Q: What does r2SCAN meta-GGA give for a Ga atom (neighbours O at 1.83, 1.84 and 1.87 Å; nearest metal Ga at 2.71 Å; 1.72 Å from the defect) with the most spin in its sphere at an O vacancy (charge +1; the missing O was bonded to 2 Ga and 1 Zn; nearest metals Ga at 1.7 Å, Ga at 1.7 Å, Zn at 2.1 Å, Zn at 3.6 Å and Zn at 3.8 Å) in amorphous gallium-zinc oxide (2:1 Ga:Zn) (remark: not checked against measurements; a learned potential made the glass; this method's Ga and In couplings were 30 to 70% too small in two measured radicals; the isotropic part lacks core polarization; this form is never the stable one in HSE06)?
A: The isotropic ⁶⁹Ga hyperfine coupling is 1193 MHz, the principal ⁶⁹Ga hyperfine value (smallest in size) is 1134 MHz, the principal ⁶⁹Ga hyperfine value (middle in size) is 1137 MHz and the principal ⁶⁹Ga hyperfine value (largest in size) is 1309 MHz.

Q: What does r2SCAN meta-GGA give for a Ga atom (neighbours O at 1.88, 1.89 and 1.90 Å; nearest metal Ga at 3.03 Å; 2.27 Å from the defect) with the most spin in its sphere at an O vacancy holding one H (charge 0; as H on metal; the missing O was bonded to 3 Ga; nearest metals Ga at 1.9 Å, Ga at 2.1 Å, Ga at 2.3 Å, Ga at 3.1 Å and Ga at 3.1 Å) in amorphous Ga2O3 (remark: not checked against measurements; a learned potential made the glass; this method's Ga and In couplings were 30 to 70% too small in two measured radicals; the isotropic part lacks core polarization; this form is never the stable one in HSE06)?
A: The isotropic ⁶⁹Ga hyperfine coupling is 3701 MHz, the principal ⁶⁹Ga hyperfine value (smallest in size) is 3639 MHz, the principal ⁶⁹Ga hyperfine value (middle in size) is 3642 MHz and the principal ⁶⁹Ga hyperfine value (largest in size) is 3823 MHz.

Task: estimate the r2SCAN meta-GGA result for a Ga atom (neighbours O at 1.82, 1.92, 1.95, 2.00 and 2.02 Å; nearest metal Ga at 2.78 Å; 6.78 Å from the defect) at an O vacancy holding one H (charge 0; as H on metal; the missing O was bonded to 2 In, 1 Ga and 1 Zn; nearest metals Ga at 1.8 Å, Zn at 2.0 Å, In at 2.3 Å, In at 3.6 Å and In at 3.7 Å) in a-InGaZnO4 obtained at a quenching rate of 270 K ps⁻¹ (remark: not checked against measurements; a learned potential made the glass; this method's Ga and In couplings were 30 to 70% too small in two measured radicals; the isotropic part lacks core polarization; this form is never the stable one in HSE06).
Answer: isotropic ⁶⁹Ga hyperfine coupling 75.9 MHz, principal ⁶⁹Ga hyperfine value (smallest in size) 72.2 MHz, principal ⁶⁹Ga hyperfine value (middle in size) 72.5 MHz and principal ⁶⁹Ga hyperfine value (largest in size) 82.9 MHz

Task: estimate the r2SCAN meta-GGA result for a Ga atom (neighbours O at 1.80, 1.83, 1.86 and 1.87 Å; nearest metal Ga at 3.04 Å; 3.36 Å from the defect) at an O vacancy holding one H (charge 0; as H on metal; the missing O was bonded to 2 Ga and 1 Zn; nearest metals Ga at 1.6 Å, Zn at 2.1 Å, Ga at 2.8 Å, Ga at 3.1 Å and Ga at 3.2 Å) in amorphous gallium-zinc oxide (5:1 Ga:Zn) (remark: not checked against measurements; a learned potential made the glass; this method's Ga and In couplings were 30 to 70% too small in two measured radicals; the isotropic part lacks core polarization; this form is never the stable one in HSE06).
Answer: isotropic ⁶⁹Ga hyperfine coupling 112 MHz, principal ⁶⁹Ga hyperfine value (smallest in size) 108 MHz, principal ⁶⁹Ga hyperfine value (middle in size) 108 MHz and principal ⁶⁹Ga hyperfine value (largest in size) 119 MHz